Calculated properties

elementary step AlHI2* + * → AlI2* + H* on Al3Ti(110) with Al termination by optB88-vdW//rev-vdW-DF2 (remark: the same calculation in rev-vdW-DF2 missed its lab check) -> transition-state energy relative to the adsorbed reactant 0.41 eV, transition-state energy referenced to the vapor-phase reactant -1.86 eV
HF adsorbed on the (0001) face of β-Si3N4 carrying 6.0 × 10¹⁴ cm⁻² NH2 and 6.0 × 10¹⁴ cm⁻² NH, molecularly adsorbed at 0.67 per nm² by r2SCAN+rVV10 -> net QTAIM charge of the adsorbate -0.12 e, ΔE_vac on adsorption 0.53 eV
amorphous In-Ga-Zn oxide (In:Ga:Zn = 1:3:6), O atom (bonded to 1 Ga and 2 Zn at 1.81 to 1.97 Å), defect-free, quenched sample 3 by r2SCAN with semicore states (remark: such values missed their lab check; a learned potential made the glass) -> ¹⁷O quadrupole coupling C_Q (eQV_zz/h) 5.37 MHz
amorphous InGaZnO4 with a low mass density of 4.75 g cm⁻³, In atom (with a share of the trapped electrons; neighbours O at 2.14, 2.19, 2.19 and 2.36 Å; nearest metal Ga at 2.74 Å; 3.66 Å from the defect) at interstitial H (charge -1; as a hydroxyl; nearest metals In at 2.7 Å, In at 2.8 Å, In at 2.8 Å, Ga at 2.8 Å and Ga at 2.9 Å) by r2SCAN ΔSCF (remark: not checked against measurements; a learned potential made the glass; it may ionize in a larger cell; metals trap two of the electrons, and in HSE06 such forms are almost never as stable as charge +1; includes a lasting rearrangement of the glass; without the cell's charged background, about 0.2 eV higher per unit of positive charge) -> ΔEB(In 3d) with respect to the pristine-film In average -0.49 eV
hafnon (HfSiO4), substitutional fluorine on the oxygen site paired with interstitial hydrogen, most stable configuration of each charge state by DD-r2SCAN (remark: the pair may not be bound; not checked against measurements) -> trap level Et − Ev (0/+2) 4.71 eV, shift per unit pressure of the (+2/0) defect level measured from the valence band edge, ET − EV -4 meV/GPa, pressure coefficient of EC − ε(+2/0) 28 meV/GPa
on Ir(211), the step Ir(cyclo-CH2CHCHCHCHCH)(a) → Ir(a) + cyclo-CH2CHCHCHCHCH(a) by optB88-vdW//rev-vdW-DF2 (remark: the same calculation in rev-vdW-DF2 missed its lab check; a lower path, on which other bonds change too, may exist) -> transition-state energy relative to the adsorbed reactant 0.94 eV
the reaction Al(CH3)F* → Al(CH3)* + F* on Rh(111) by harmonic transition-state theory on r2SCAN+rVV10//rev-vdW-DF2 (remark: the same calculation in rev-vdW-DF2 missed its lab check on barriers; the slab's lower magnetic state isn't used) -> log10(kf/s⁻¹) at 200 °C -2.6, log10(kf/s⁻¹) at 300 °C 0.2, log10(kf/s⁻¹) at 400 °C 2.2, base-10 logarithm of the per-site reverse rate constant in s⁻¹ at 300 °C and unit coverages 11.5
one Sb atom on free-standing graphene with a six-atom hole (one ring) whose 6 rim atoms each carry one H, at the transition state for passing through by r2SCAN+rVV10 -> atom-to-midplane distance of the sheet 1.05 Å, atoms-in-molecules (AIM) charge on Sb 0.52 e, Hirshfeld moment on Sb 0.58 Bohr magnetons, N↑ − N↓ 1 Bohr magnetons, shortest Sb–C distance d_min 2.20 Å, E_def of the sheet 2.59 eV
gaseous ZrH2, name: zirconium dihydride by PBE0-D3(BJ)//ωB97X-D3(BJ) (remark: not checked against measurements) -> IP_vert 7.09 eV, first adiabatic ionization energy 7.03 eV, vertical electron affinity EA_v 0.56 eV, electron affinity E(optimized neutral) − E(optimized anion) 0.61 eV, negative-ion vertical detachment energy 0.67 eV
gas-phase dissociative ionization e⁻ + TiCl2(NMe2) → TiCl(NMe2) + Cl⁺ + 2 e⁻ by PBE0-D3(BJ)//ωB97X-D3(BJ) (remark: not checked against measurements) -> thermochemical threshold at 0 K 17.82 eV
CH3C(CH2)NH2(ads) → CH2C(CH2)NH2(ads) + H(ads) on the Cu(111) surface by optB88-vdW//rev-vdW-DF2 (remark: not checked against measurements) -> reaction energy for separately adsorbed reactants and products 0.46 eV
the gas-phase ion-pair formation e⁻ + In(NH2)3 → In(NH2)2⁺ + NH2⁻ + e⁻ by r2SCAN-D4//ωB97X-D3(BJ) (remark: not checked against measurements) -> thermochemical threshold at 0 K 9.00 eV
gaseous ZnMe2(NCMe), name: (acetonitrile)dimethylzinc by ωB97M-V without VV10//ωB97X-D3(BJ) (remark: not checked against measurements) -> mean static electronic polarizability volume α′ 12.6 Å³
interstitial H in a stack of amorphous HfO2 and amorphous SiO2 between TiN(001) electrodes with 1.7 more O per nm², 2.3 Å from the electrode's outer plane at interface 2 (with the amorphous SiO2), 8.6×10¹³ per cm² by LAK (remark: one site in one model) -> Bader charge transfer from defect to electrode, in electrons gained by the electrode 0.47, Q_Bader(H) 0.65 e
Si, substitutional manganese impurity, charge -2, spin 5/2, about Td symmetry, nucleus: Si with 3 Si at 2.33 Å and 1 Mn at 2.43 Å, 2.43 Å from the atom with the most spin, mean of 4 alike by r2SCAN on HSE06 geometries -> local spin population from Voronoi analysis 0.042 electrons
gas-phase dissociative ionization e⁻ + MgCl(OtBu) → Mg(OtBu) + Cl⁺ + 2 e⁻ by r2SCAN-D4//ωB97X-D3(BJ) (remark: not checked against measurements) -> thermochemical threshold at 0 K 17.75 eV
the gas-phase abstraction Rh(Me-amd)(CO)2 + OH → Rh(CH3NC(CH3)NCH2)(CO)2 + H2O, Me-amd: N,N'-dimethylacetamidinate by collision theory for hard spheres 5 Å across (remark: not checked against measurements; no saddle was found, and the real rate may be far lower) -> log10 of an upper bound on the high-pressure-limit rate coefficient in cm³ molecule⁻¹ s⁻¹ at 100 °C -9.3, log10 of an upper bound on the high-pressure-limit rate coefficient in cm³ molecule⁻¹ s⁻¹ at 200 °C -9.2, log10 of an upper bound on the high-pressure-limit rate coefficient in cm³ molecule⁻¹ s⁻¹ at 300 °C -9.2, log10 of an upper bound on the high-pressure-limit rate coefficient in cm³ molecule⁻¹ s⁻¹ at 400 °C -9.1
FCC Ir (111)/BCC W (110) (7 atomic layers)/FCC Ir (111) stack, layers given from bottom to top, coincidence supercell of 15:14:15 surface cells, strain ≤ 1.8%, close-packed directions rotated by 11° then 11° from one crystal to the next, leads in twin orientation by r2SCAN (remark: this method missed its lab check; an idealized interface) -> thermodynamic work of adhesion, W/upper Ir interface 5.50 J/m^2
GaN, substitutional zinc on the gallium site paired with a nitrogen vacancy defect, charge +2, atom: N with 3 Ga at 1.90 to 1.94 Å and 1 Zn at 1.94 Å, 1.9 Å from the defect by HSE06 ΔSCF on r2SCAN geometries (remark: such values missed their lab check) -> EB(N 1s) − EB(N 1s, perfect crystal) 0.40 eV
gas-phase dissociative ionization e⁻ + Al(OiPr) → Al⁺ + OiPr + 2 e⁻ by ωB97M-V//ωB97X-D3(BJ) (remark: not checked against measurements) -> thermochemical threshold at 0 K 10.80 eV
O vacancy–S complex near the amorphous Al2O3/bixbyite In2O3(001) interface, d_int = 0.1 Å (in a-Al2O3, from interface #1) by HISS (remark: one site in one model; a metastable level in HSE06; the same calculation in HSE06 missed its lab check) -> charge-transition level (+2/+1) above the valence band edge of bixbyite In2O3 2.98 eV, charge-transition level (+1/0) above the valence band edge of bixbyite In2O3 1.90 eV
MnP-type NiSi with Zn substituted on Si sites at the (110) twin boundary, Γ = 1/0.68 atoms/nm² by PBEsol (remark: not checked against measurements; the fracture surfaces are metastable) -> Rice-Wang embrittlement energy per solute atom, signed negative for embrittlers and positive for cohesion enhancers, solute at its lowest-energy site on either fracture surface 0.00 eV
N(CH3)2/Ti5Si3(0001), Si/Ti-terminated surface, slab cell with a surface area of 1.44 nm² by RPBE//rev-vdW-DF2 (remark: not checked against measurements; its magnetic state may differ from rev-vdW-DF2's; the program warned about an electronic state) -> adsorbate formation energy, averaged over all adsorbates at 0.7/nm², with respect to CH4(g), NH3(g) and H2(g) 1.64 eV, adsorbate formation energy, averaged over all adsorbates at 1.4/nm², with respect to CH4(g), NH3(g) and H2(g) 1.65 eV, adsorbate formation energy, averaged over all adsorbates at 2.1/nm², with respect to CH4(g), NH3(g) and H2(g) 1.72 eV, adsorbate formation energy, averaged over all adsorbates at 2.8/nm², with respect to CH4(g), NH3(g) and H2(g) 1.85 eV, adsorbate formation energy, averaged over all adsorbates at 3.5/nm², with respect to CH4(g), NH3(g) and H2(g) 1.97 eV, adsorbate formation energy, averaged over all adsorbates at 5.6/nm², with respect to CH4(g), NH3(g) and H2(g) 2.64 eV
gas-phase reaction Si(CH3)3(N(CH3)2) + SiF(OH)(OSiH3)2 → Si(CH3)3(OSiF(OSiH3)2) + HN(CH3)2, second reactant: a molecular model of a silanol beside a fluoride; surface modeled: silica by ωB97X-D3(BJ) -> bond length r(Si–N) (reactant 1, reacting bond) 1.74 Å, Mayer bond order of the first reactant's reacting silicon–nitrogen bond 1.07, Hirshfeld atomic charge on silicon in reactant 1 0.41 e, d(H–O) of the reacting bond in the second reactant 0.96 Å, Mayer bond index for the H-O bond that reacts in the second reactant 0.93
gas-phase dissociative ionization e⁻ + SiH(vinyl) → SiH⁺ + C2H3 + 2 e⁻ by r2SCAN-D4//ωB97X-D3(BJ) (remark: not checked against measurements) -> thermochemical threshold at 0 K 11.58 eV
C at the coincidence interface of Rh(111) with TiN(001), one solute atom per 1.00 nm², matched at 16:11 surface cells, rotated by 4.3°, TiN strained by 2.4% and -0.8% by PBEsol (remark: the same calculation in r2SCAN missed its lab check; an idealized interface, with no sites tried inside the TiN) -> ΔW_sep per solute atom (Rice-Wang), solute on the TiN fracture surface, negative for embrittlement 2.18 eV
near-interface regular oxygen atom, a-Al2O3 on a-InGa3Zn2O8, 1.9 Å into the amorphous Al2O3 from interface 2, total charge +1, reaction: O-H → H on another O, sought towards the channel's middle by r2SCAN (remark: one path at one site in one model; not checked against measurements) -> ETS − EIS 0.50 eV, reverse energy barrier 0.19 eV, ΔE_rxn 0.31 eV
gaseous Fe(CO)3(PH3), name: tricarbonyl(phosphine)iron by ωB97M-V//ωB97X-D3(BJ) (remark: not checked against measurements; a ground state's spin is unsure) -> IP_vert 7.17 eV, first adiabatic ionization energy 6.54 eV, vertical electron affinity EA_v 0.78 eV
gas-phase negative ion formation via e⁻ + S3 → S2⁻ + S, parent molecule: trisulfur by r2SCAN-D4//ωB97X-D3(BJ) (remark: not checked against measurements) -> thermochemical threshold at 0 K 1.15 eV
F-terminated m-HfO2(-111) (18.3 F nm⁻²), reaction Hf(CH3CN)* + CH3CN(g) → Hf(CH3CN)2* at a top Hf atom (originally bonded to already come out onto the surface, 6.3 Å from its site, and has 6 F), surface: rebuilt, cell area: 1.31 nm² by ωB97M-V//r2SCAN+rVV10 (remark: not checked against measurements; the surface has many rebuilt forms, and lower ones may exist; the surface is metastable, as it has a lower form) -> ligand-uptake reaction energy -1.63 eV
aqueous conversion of [Al(HO2)3(H2O)3] (octahedral, singlet, ligand bound by 3 O, protonated at O ×3) to [Al(HO2)3(H2O)2] (trigonal bipyramidal, singlet, ligand bound by 3 O, protonated at O ×3), balanced by liquid water; ligand, in any protonation state: peroxide by r2SCAN-D4/SMD//B3LYP-D4 with no outer waters (remark: not checked against measurements) -> standard-state Gibbs free energy change (25 °C) -1.8 kJ/mol
the gas-phase dissociative electron attachment e⁻ + ZrCl2Br → ZrCl2⁻ + Br by B2GP-PLYP-D3(BJ)//ωB97X-D3(BJ) (remark: not checked against measurements) -> thermochemical threshold at 0 K 3.19 eV